Calculated properties

derived from the RPA on formation and cohesion (on PBEsol's orbitals) predicts that MgBe2Nb2S6 (Pm, monoclinic) has a formation energy per S atom by the RPA of -2.45 eV.